First-principles data

* elementary step CH2CHCHO* + O* → CH2CHCO* + OH* on Rh(111): RPBE//rev-vdW-DF2 activation barrier from the separately adsorbed reactants 1.49 eV
* reaction Ru(Me-amd)2(CO)2* + H* → Ru(Me-amd)(CO)2* + HMe-amd* on Ru(0001) precovered with 10.1 H per nm², 1.59 nm² cell, HMe-amd: N,N'-dimethylacetamidine, Me-amd: N,N'-dimethylacetamidinate: rev-vdW-DF2 (remark: this method missed its lab check on clean surfaces' barriers; the search may have missed a lower arrangement of the layer; the barrier may be too low, as DFT didn't follow the whole path; DFT didn't follow the whole path) activation barrier from the separately adsorbed reactants 0.86 eV